DFT results

the gas-phase dissociative electron attachment e⁻ + BCl2(hfac) → BCl2⁻ + hfac, hfac: hexafluoroacetylacetonato
functional: ωB97M-V//ωB97X-D3(BJ)
remark: not checked against measurements
Eth (thermochemical, 0 K): 4.13 eV

gas-phase dissociative ionization e⁻ + Pt(CO)3(PMe3) → Pt(CO)3 + PMe3⁺ + 2 e⁻
functional: r2SCAN-D4//ωB97X-D3(BJ)
remark: not checked against measurements
Eth (thermochemical, 0 K): 8.88 eV

gas-phase dissociative ionization e⁻ + NbF5(OMe2) → NbF5 + Me2O⁺ + 2 e⁻
functional: ωB97M-V//ωB97X-D3(BJ)
remark: not checked against measurements
Eth (thermochemical, 0 K): 10.75 eV